Calculations on the reaction SiH2I2* → SiH2I* + I* on Si-terminated Mo3Si(110) precovered with 3.0 CO per nm² (1.35 nm² cell) with rev-vdW-DF2 (remark: not checked against measurements; it may split as it lands; an adsorbed state may be short-lived) yield a reaction energy E_rxn, non-interacting separate adsorbates of -0.46 eV.

Calculations on the reaction MoO(acac)2(OH)* → MoO2(acac)2* + H* on Mo(111) (acac: acetylacetonate) with rev-vdW-DF2 (remark: this method puts whole depositions too far uphill; close to its periodic image, so may depend on the cell's size) yield a reaction energy E_rxn, non-interacting separate adsorbates of 0.38 eV.

With optB88-vdW//rev-vdW-DF2, we obtain for the reaction cyclo[CH2CH2CH2CH2CH]* → cyclo[CH2CH2CH2CHCH]* + H* on Al-terminated Ni2Al3(10-11) (remark: not checked against measurements) a reaction energy E_rxn, non-interacting separate adsorbates of -0.31 eV.

With rev-vdW-DF2, we obtain for the reaction Al(iPr-amd)* → Al* + iPr-amd* on Al-terminated NiAl(100) (iPr-amd: N,N'-diisopropylacetamidinate) (remark: this method puts whole depositions too far uphill) a reaction energy E_rxn, non-interacting separate adsorbates of -0.66 eV.

With RPBE//rev-vdW-DF2, we obtain for Al–CH3 bond scission in adsorbed Al(Me-amd)(CH3) on Cu(111), giving Al(Me-amd)* + CH3* (Me-amd: N,N'-dimethylacetamidinate) (remark: this method puts whole depositions too far uphill) a reaction energy E_rxn, non-interacting separate adsorbates of 0.48 eV.

Calculations on the reaction Al(Me-amd)(C2H5)2* → Al(Me-amd)(C2H5)* + C2H5* on Al/Cu-terminated θ-CuAl2(101) (Me-amd: N,N'-dimethylacetamidinate) with RPBE//rev-vdW-DF2 (remark: this method puts whole depositions too far uphill) yield a reaction energy E_rxn, non-interacting separate adsorbates of -0.35 eV.

With rev-vdW-DF2, we obtain for the reaction CH3Cl* → CH3* + Cl* on Al-terminated D023-ZrAl3(110) (remark: not checked against measurements) a reaction energy E_rxn, non-interacting separate adsorbates of -2.03 eV.

Calculations on the reaction SnH3* → SnH2* + H* (decomposition of an adsorbed fragment; the group's H moves to a surface Ge atom that is bonded to its site, and its Sn atom bonds to a surface Ge atom that is bonded to its site) at neighbouring atoms of two dimers in one row (Ge-SnH3 and Ge-H) on otherwise clean germanium (001)-(2×1) surface (2.56 nm² supercell) with HSE06-D3(BJ)//r2SCAN+rVV10 (remark: not checked against measurements) yield a reaction energy for forming the product at the most favorable site found of -0.55 eV.

With rev-vdW-DF2, we obtain for the reaction Ni(Me-amd)* → Ni* + Me-amd* on Ni/Si-terminated NiSi(010) (axes b < a < c) (Me-amd: N,N'-dimethylacetamidinate) (remark: this method puts whole depositions too far uphill) a reaction energy E_rxn, non-interacting separate adsorbates of -0.24 eV.

With RPBE//rev-vdW-DF2, we obtain for the dissociation step Mo(NH2)(PF3)3(ad) → Mo(NH2)(PF3)2(ad) + PF3(ad) on β-Mo2N(001) with mixed Mo/N termination (remark: this method puts whole depositions too far uphill) a reaction energy E_rxn, non-interacting separate adsorbates of 0.57 eV.

With rev-vdW-DF2, we obtain for the reaction HfCp2NCl* → HfCp2Cl* + N* on Hf/N-terminated HfN(100) (remark: this method puts whole depositions too far uphill) a reaction energy E_rxn, non-interacting separate adsorbates of 1.75 eV.

With r2SCAN+rVV10//rev-vdW-DF2, we obtain for the dissociation of Al(CH3CH(CH2)CH3)2(Me-amd)* into Al(CH3CH(CH2)CH3)2* and Me-amd* on Al/Ru-terminated RuAl(110) (Me-amd: N,N'-dimethylacetamidinate) (remark: this method puts whole depositions too far uphill; the slab's lower magnetic state isn't used) a reaction energy E_rxn, non-interacting separate adsorbates of 0.10 eV.